| Formula | Space group | Case | Functional | Remark | Result |
|---|---|---|---|---|---|
| anatase TiO2 with 1 Zn for Ti and 1 O vacancy in 12 formula units | - | lowest arrangement found, stress-free, space group Cm, the ideal anatase cell's axes a ≤ b | PBEsol | the same calculation in r2SCAN+rVV10 missed its lab check | soft-mode frequency along a 239 cm-1; soft-mode frequency along b 115 cm-1; soft-mode frequency along c 317 cm-1; soft-mode share of the ionic permittivity along a 0.39; soft-mode share of the ionic permittivity along b 0.15; soft-mode share of the ionic permittivity along c 0.12 |
| gas-phase dissociative electron attachment e⁻ + InH(OtBu) → InH⁻ + OtBu | - | - | CCSD(T)//ωB97X-D3(BJ) | not checked against measurements | thermochemical threshold energy at 0 K 1.68 eV |
| an isolated pair of neutral Mg and Lu atoms | - | lowest electronic state found, relative to the separate atoms | scalar-relativistic PBE0 | not checked against measurements | interaction energy (0.6 Å apart) 672.2 eV; interaction energy (0.7 Å apart) 388.8 eV; interaction energy (0.8 Å apart) 240.0 eV; interaction energy (0.9 Å apart) 156.6 eV; interaction energy (1 Å apart) 105.2 eV; interaction energy (1.1 Å apart) 71.56 eV |
| (001)-(2×1) surface of Ge, clean away from the reaction site | - | reaction PH2* → PH* + H* (decomposition of an adsorbed fragment; the group's H moves to a surface Ge atom that is three or more bonds from its site, and its P atom bonds to a surface Sn atom that is bonded to its site) at the two atoms of one dimer (Ge-PH2 and Sn-H), 2.56 nm² cell | HSE06-D3(BJ)//r2SCAN+rVV10 | r2SCAN+rVV10 missed its lab check on barriers | activation barrier 2.60 eV; reverse barrier 2.51 eV |
| trifluoroacetylacetone (enol) adsorbed on bare anatase TiO2(101) | - | coverage 0.86 per nm², intact | r2SCAN+rVV10 | - | shortest bond from adsorbate O to surface Ti 2.19 Å; largest change in O-H bond length on adsorption -0.048 Å; largest change in C-O bond length on adsorption 0.012 Å; largest change in C-C bond length on adsorption -0.011 Å |
| (10-14) surface of NiCl2 | - | reaction Ni* + 2 Cl* + NH3(g) → Ni vacancy + NiCl(NH2)(g) + HCl(g) at a top Ni atom (originally bonded to 5 Cl), 1.44 nm² cell | RPBE//r2SCAN+rVV10 | r2SCAN+rVV10 missed its lab check on which materials etch | overall reaction energy per atom removed 2.30 eV |
| gas-phase dissociative ionization e⁻ + GaCl(OiPr) → Ga(OiPr)⁺ + Cl + 2 e⁻ | - | - | r2SCAN-D4//ωB97X-D3(BJ) | not checked against measurements | thermochemical threshold energy at 0 K 11.01 eV |
| alpha-Al2O3 | - | v_O–Si_Al center, charge -2, spin 1/2, about C1 symmetry, nucleus: Al with 5 O at 1.88 to 2.06 Å, 2.29 Å from the atom with the most spin | PBEsol on HSE06 geometries | - | quadrupole coupling eQVzz/h of ²⁷Al -17.2 MHz; net spin on the atom (in its Voronoi cell) 0.039 electrons |
| free-standing single layer of 1T-ZrSe2 with one adsorbed gold atom | - | - | r2SCAN+rVV10 | not checked against measurements | formation energy when neutral (from fcc Au) 1.80 eV |
| the product complex of the gas-phase reaction Zr(N(CH3)2)4 + Si(OH)(NH2)3 → Zr(OSi(NH2)3)(N(CH3)2)3 + HN(CH3)2 | - | singlet; second reactant: a molecular model of a silanol on nitride; surface modeled: silicon nitride | ωB97X-D3(BJ) | - | entropy at 298 K and 1 bar relative to the separated reactants -208.3 J/(mol K); total Hirshfeld charge on the first reactant's atoms 0.17 e |
| Ge(001)-(2×1) with all other surface sites capped by H | - | reaction Br* + H* → HBr(g) (recombinative desorption) at neighbouring atoms of two dimers in one row (Ge-Br and Ge-H), 2.56 nm² cell | r2SCAN+rVV10 | not checked against measurements | reaction energy (to the separated products) 2.55 eV |
| gas-phase dissociation RhCp(CO)(NCMe)⁺ → RhCp(CO)⁺ + MeCN | - | NCMe: acetonitrile | ωB97M-V//ωB97X-D3(BJ) | not checked against measurements | dissociation energy at 0 K 1.99 eV |
| monoclinic HfO2 | P21/c | interstitial H next to interstitial H, net spin 1 μB at charge -1 and 0 μB at charge -2, in a metastable form at charge -2 | HSE06 | one charge is never the lowest (negative U); the pair isn't bound at some charges | mass-weighted displacement ΔQ between the charge states (-1/-2) 4.69 amu^½ Å; largest displacement of an atom between the charge states (-1/-2) 0.96 Å |
| HfZrO4 | Pc | Y_Zr, polar orthorhombic phase, Hf and Zr in alternate (001) planes, charge -1 | r2SCAN | such values missed their lab check, which had only other elements | initial-state Zr 3d binding-energy shift from the perfect crystal (one atom 3.5 Å from the defect's centre) -0.18 eV |
| a single Co adatom on α-cristobalite SiO2(101) with 4.9 F per nm² | - | unreacted with the surface | HSE06+D3(BJ)//r2SCAN+rVV10 | the same calculation in r2SCAN+rVV10 missed its lab check | binding energy against the free atom (positive if bound) 0.08 eV |
| interstitial Sc in amorphous SiO2 | - | mean over cells' lowest sites | HSE06 on r2SCAN geometries | not checked against measurements; a learned potential made the glass | transition level above valence band (+3/+2) 2.49 eV; transition level above valence band (+2/+1) 3.04 eV; transition level above valence band (+1/0) 5.44 eV |
| a-InGaZnO (In:Ga:Zn = 1:3:6) | - | H atom (of a hydroxyl; nearest O at 0.966 and 2.34 Å; its O has Ga at 1.93 Å (which has 5 O), Zn at 1.93 Å (4 O)) at interstitial H (charge -1; as a hydroxyl; nearest metals Zn at 2.4 Å, Ga at 2.4 Å, Zn at 2.6 Å, Ga at 2.9 Å and Zn at 3.2 Å) | r2SCAN | such values missed their lab check, which had only other elements; a learned potential made the glass; it may ionize in a larger cell; metals trap two of the electrons, and in HSE06 such forms are almost never as stable as charge +1 | quadrupole coupling C_Q of ²H 0.296 MHz; field-gradient asymmetry η 0.08 |
| hydrolysis of the Ge-H bond of GeH(SiH3)2-H (SiGe cluster model) in water | - | 3 further explicit waters, in pure water, direct path with no adduct | ωB97M-V/SMD//B3LYP-D4 | this method missed its lab check; ωB97M-V's barriers for Ge and SiGe are far above those from measured etch rates | gas-phase electronic part of the Gibbs energy barrier at 25 °C 191.1 kJ/mol; continuum solvation part of the Gibbs energy barrier at 25 °C -41.4 kJ/mol; zero-point part of the Gibbs energy barrier at 25 °C -7.1 kJ/mol; thermal enthalpy part of the Gibbs energy barrier at 25 °C -2.5 kJ/mol; entropic (-TΔS) part of the Gibbs energy barrier at 25 °C 48.0 kJ/mol |
| amorphous In-Ga-Zn oxide (In:Ga:Zn = 1:1:4) | - | Zn atom (neighbours O at 1.89, 2.01 and 2.46 Å; nearest metal Zn at 2.87 Å; 1.51 Å from the defect) with the most spin in its sphere at an O vacancy holding one H (charge 0; as H on metal; the missing O was bonded to 4 Zn; nearest metals Zn at 1.5 Å, Zn at 2.3 Å, Zn at 2.9 Å, Zn at 3.1 Å and Zn at 3.2 Å) | r2SCAN | a learned potential made the glass; it may ionize in a larger cell; this form is never the stable one in HSE06 | net s spin on the atom (in its PAW sphere) 0.121 electrons; net p spin on the atom (in its PAW sphere) 0.060 electrons; net d spin on the atom (in its PAW sphere) -0.003 electrons |
| CH3OH* → CH2OH* + H* on Al/Co-terminated CoAl(110) | - | - | harmonic transition-state theory on rev-vdW-DF2 | this method missed its lab check on barriers | log10 of the forward rate constant in s⁻¹ (200 °C) 6.4; log10 of the forward rate constant in s⁻¹ (300 °C) 7.3; log10 of the forward rate constant in s⁻¹ (400 °C) 8.0; log10 of the backward rate constant in s⁻¹ (300 °C, per site at unit coverages) 3.3; log10 of the reaction probability per collision from the gas (300 °C) -3.5 |
| monoclinic Ga2O3 | - | O_i–Al_Ga center, charge -1, spin 1/2, on the Ga site with 6 O at a mean 2.00 Å, about C1 symmetry, nucleus: Ga with 6 O at 1.93 to 2.19 Å, 2.49 Å from the atom with the most spin | r2SCAN on HSE06 geometries | this charge is never the stable one; the isotropic part lacks core polarization; in a test radical the isotropic part was over 25% off the all-electron value | isotropic ⁶⁹Ga hyperfine coupling a -35.5 MHz; axial ⁶⁹Ga hyperfine coupling b (A∥ = a + 2b) -1.04 MHz |
| aqueous half-reaction [VCl(H2O)5]²⁺ + e⁻ ⇌ [VCl(H2O)5]⁺ | - | - | PBE0-D3(BJ)/SMD//B3LYP-D4 with no outer waters and a literature proton hydration energy | the same calculation in ωB97M-V/SMD missed its lab check; the method's mean absolute error on like measurements is 0.38 V | standard reduction potential vs SHE 0.28 V |
| an adlayer of atomic I on Hf/N-terminated HfN(100) | - | 1.03 nm² cell | harmonic free energies on optB88-vdW//rev-vdW-DF2 | not checked against measurements; rough, and ignores reactions; a lower bound, as no denser layer was counted | equilibrium coverage (200 °C, under 10 Pa of I2) 7.8 per nm²; equilibrium coverage (300 °C, under 10 Pa of I2) 7.8 per nm²; equilibrium coverage (400 °C, under 10 Pa of I2) 7.8 per nm² |
| (0001) surface of β-Si3N4 with 6.0 OH and 6.0 NH groups per square nanometre | - | trichloro(cyclopentadienyl)hafnium adsorbed, 1.50 nm² cell | r2SCAN+rVV10 | not checked against measurements; includes a surface proton's move; the slab has a lower form | molecular adsorption energy (negative if bound) -1.19 eV |